Simulation summary

Crystal  System  Functional  Remark  Result
GaAs/Tb₀.₇Zr₀.₃O₁.₆₅ interface  -  r2SCAN with hybrid band edges  a learned potential made the glass; this method failed its lab check; 4f levels left out  conduction band discontinuity (insulator relative to the semiconductor) 1.912 eV; valence band discontinuity (hole barrier) 2.565 eV
ZrCo₂ on a ZnO (0001) substrate  -  r2SCAN with HSE06 band edges  this method failed its lab check  electron injection barrier -0.91 eV; hole injection barrier 3.41 eV
Pt (111)/MgCO₃ (101̄4) interface  -  r2SCAN+rVV10 with HSE06 band edges  -  electron injection barrier 3.73 eV
TiAlN₂ (001) (P4/mmm) [rock salt (100)] on a BaTiO₃ (100) (Amm2) substrate  -  r2SCAN+rVV10 with HSE06 band edges  this method failed a lab check: a barrier's change between two metals on one substrate  electron injection barrier 0.80 eV; hole injection barrier 2.72 eV
Si/Al₀.₅Hf₀.₅O₁.₀₇N₀.₄₆ interface  -  r2SCAN with hybrid band edges  a learned potential made the glass; this method failed its lab check  conduction band discontinuity (insulator relative to the semiconductor) 1.08 eV; valence band discontinuity (hole barrier) 2.577 eV
single-layer WSe₂/Nb₂O₅ interface  -  r2SCAN with hybrid band edges  a learned potential made the glass; this method failed its lab check  conduction band discontinuity (insulator relative to the semiconductor) -0.594 eV; valence band discontinuity (hole barrier) 4.099 eV
P6/mmm NbAu2(11-20) on I-42m Cu2CdSiTe4(001)  -  r2SCAN+rVV10 with HSE06 band edges  this method failed a lab check: a barrier's change between two metals on one substrate  electron injection barrier 0.64 eV; hole injection barrier 0.50 eV
Fm-3m TiC(100) on I41/amd ScVO4(110)  -  r2SCAN+rVV10 with HSE06 band edges  this method failed a lab check: a barrier's change between two metals on one substrate  electron injection barrier 0.33 eV; hole injection barrier 3.81 eV
CoPt (001) (P4/mmm) on a MnS (100) (Fm3̄m) substrate  -  r2SCAN+rVV10 with HSE06 band edges  this method failed a lab check: a barrier's change between two metals on one substrate  electron injection barrier 0.83 eV; hole injection barrier 1.99 eV
TiAl on an AlGaAs₂ (110) substrate  -  r2SCAN with HSE06 band edges  this method failed a lab check: a barrier's change between two contacts on one III–V crystal; this method failed a lab check: a barrier's change between two nitrides or other such compounds on Si or Ge  electron injection barrier 0.58 eV; hole injection barrier 1.15 eV
Sb₂Te (0001) (P3̄m1) on a BN (110) (F4̄3m) substrate  -  r2SCAN+rVV10 with HSE06 band edges  this method failed a lab check: a barrier's change between two metals on one substrate  electron injection barrier 1.92 eV; hole injection barrier 3.88 eV
amorphous Al1O0.33N0.78 on monolayer MoSe2  -  r2SCAN with hybrid band edges  a learned potential made the glass; this method failed its lab check  conduction band discontinuity (insulator relative to the semiconductor) 1.327 eV; valence band discontinuity (hole barrier) 1.237 eV
PtIn₂ on an O-terminated diamond (001) substrate  -  r2SCAN with HSE06 band edges  this method failed its lab check  electron injection barrier 2.80 eV; hole injection barrier 2.50 eV
TiAl₃ on an AlGaN₂ (101̄0) substrate  -  r2SCAN with HSE06 band edges  this method failed its lab check  electron injection barrier 0.99 eV; hole injection barrier 3.20 eV
Sc₅Ge₃ (101̄0) (P6₃/mcm) on a LaCuO₂ (011̄2) (R3̄m) substrate  -  r2SCAN+rVV10 with HSE06 band edges  this method failed a lab check: a barrier's change between two metals on one substrate  electron injection barrier 0.71 eV; hole injection barrier 3.10 eV
monolayer PdSe2 on MoSi2(110)  -  r2SCAN+rVV10 with HSE06 band edges  the sheet didn't stay whole; this method failed a lab check: a barrier's change between two contacts, against spectra  electron injection barrier 0.784 eV; hole injection barrier 1.461 eV
Al on an InAlP₂ (001) substrate  -  r2SCAN with HSE06 band edges  this method failed a lab check: a barrier's change between two contacts on one III–V crystal; this method failed a lab check: a barrier's change between two nitrides or other such compounds on Si or Ge  electron injection barrier 1.09 eV; hole injection barrier 1.14 eV
YPt₂ (111) (Fd3̄m) on an InSe (0001) (R3m) substrate  -  r2SCAN+rVV10 with HSE06 band edges  this method failed a lab check: a barrier's change between two metals on one substrate  electron injection barrier 0.59 eV; hole injection barrier 0.53 eV
ThN (100) (Fm3̄m) on a GdNbO₄ (110) (C2/c) substrate  -  r2SCAN+rVV10 with HSE06 band edges  this method failed a lab check: a barrier's change between two metals on one substrate; 4f levels left out  electron injection barrier 0.53 eV; hole injection barrier 4.65 eV
TiSi on a 3C-SiC (001) substrate  -  r2SCAN with HSE06 band edges  this method failed its lab check  electron injection barrier 0.36 eV; hole injection barrier 1.86 eV
AuCu on 4H-SiC(000-1)  -  r2SCAN with HSE06 band edges  this method failed its lab check  electron injection barrier 1.38 eV; hole injection barrier 1.76 eV
Ru₂Si on a Si (110) substrate, with interfacial Bi  -  r2SCAN with HSE06 band edges  this method failed its lab check  electron injection barrier 0.48 eV; hole injection barrier 0.63 eV
Fm-3m LaTe(100) on Fm-3m ZrO2(111)  -  r2SCAN+rVV10 with HSE06 band edges  this method failed a lab check: a barrier's change between two metals on one substrate  electron injection barrier 0.32 eV; hole injection barrier 4.67 eV
Pt (001)/MgWO₄ (1̄11) interface  -  r2SCAN+rVV10 with HSE06 band edges  -  electron injection barrier 1.58 eV
TiN(001) on TeO2(101) (paratellurite structure)  -  r2SCAN+rVV10 with HSE06 band edges  -  electron injection barrier 1.37 eV
single-layer ZrNCl supported on MoSi₂ (110)  -  r2SCAN+rVV10 with HSE06 band edges  this method failed a lab check: a barrier's change between two contacts, against spectra  electron injection barrier 0.139 eV; hole injection barrier 2.742 eV
GdSi on a Si (110) substrate, with interfacial Ti  -  r2SCAN with HSE06 band edges  this method failed its lab check; 4f levels left out  electron injection barrier 0.30 eV; hole injection barrier 0.82 eV
LuB₂ on a β-Ga₂O₃ (001) substrate  -  r2SCAN with HSE06 band edges  this method failed its lab check  electron injection barrier -0.04 eV; hole injection barrier 4.23 eV
monolayer GaS on Tl(0001)  -  r2SCAN+rVV10 with HSE06 band edges  this method failed a lab check: a barrier's change between two contacts, against spectra  electron injection barrier 0.314 eV; hole injection barrier 2.96 eV
GaN/Be₀.₅Hf₀.₅O₀.₉₁N₀.₃₉ interface  -  r2SCAN with hybrid band edges  a learned potential made the glass; this method failed a lab check: barrier for electrons  conduction band discontinuity (insulator relative to the semiconductor) 1.538 eV
Lu₅Si₃ on a Si (001) substrate, with interfacial Ba  -  r2SCAN with HSE06 band edges  this method failed its lab check  electron injection barrier 0.28 eV; hole injection barrier 0.84 eV
S in place of Si at the interface of NiSi2(111) on Si(111), type B  1.95×10¹⁴ per cm²  HSE06  a lone dopant may differ; an idealized interface; the same calculation in r2SCAN failed its lab check  ΦBn 0.42 eV; valence-band Schottky barrier 0.73 eV